Simulation summary

We ran HSE06 on Co incorporated on the Al sublattice in AlN (charge -2, spin 1, about C1 symmetry, nucleus: N with 3 Al at 1.81 to 1.82 Å and 1 Co at 2.11 Å, 2.11 Å from the atom with the most spin) and found that its nitrogen-14 hyperfine interaction tensor eigenvalue closest to zero is 0.81 MHz, its ¹⁴N HFC principal value Aii (second largest in magnitude) is 1.34 MHz, its largest-magnitude principal component of the nitrogen-14 hyperfine interaction is 2.95 MHz and its part of the ¹⁴N hyperfine constant a_iso due to core-electron spin polarization is -0.03 MHz.
When the aqueous oxidation of the Si-Si bond of SiH(OH)-SiH2 in the ring SiH(OH)(SiH2)3 (a cluster model of amorphous silicon) by H2O2 (stepwise oxidative pathway, 1 M etchant, 3 added explicit waters) is calculated with ωB97M-V/C-PCM//B3LYP-D4 (remark: this method missed its lab check), the ΔG of the reactant complex vs. separated reactants (25 °C) is 25.7 kJ mol⁻¹, the free energy of the adduct intermediate relative to the isolated reactants at 25 °C is 68.2 kJ mol⁻¹, the relative Gibbs energy of TS2 at 25 °C (forming Si–O, breaking Si–Si and O–O, 4 H transfers, separated reactants = 0) is 85.9 kJ mol⁻¹ and the relative free energy of the product complex (PC) at 25 °C, with the sum of the isolated reactants set to zero is -541.6 kJ mol⁻¹.